crystal  system  theory  remark  out-of-plane IR intensity per cell [km/mol]
(2×1)-reconstructed Si(100) surface with each dimer capped by one OH and one H and all OH on the same side of the row  band of the Si-H stretch of SiH bonded to three Si (one mode per cell) at the reacting site before the step O-H* + HfCl4 → O-HfCl3* + HCl, slab model with a cell area of 1.2 nm²  PBEsol  not checked against measurements  14
Q³ α-cristobalite SiO2(101) surface (4.9 SiOH nm⁻²)  band of the wag of CH2 bonded to C and N (mixed with the umbrella of CH3 bonded to C; 3 modes per cell) at the reacting site after the step O-H* + Hf(NEtMe)4 → O-Hf(NEtMe)3* + HNEtMe, slab model with a cell area of 1.6 nm²  rev-vdW-DF2  not checked against measurements; the product may have lower forms  3.3